Computed values

Ti8Mo2Os (#12) by DFT (r2SCAN) → principal EFG component Vzz at the Os site 8.28 ×10²¹ V/m², Os quadrupolar asymmetry parameter ηQ 0.59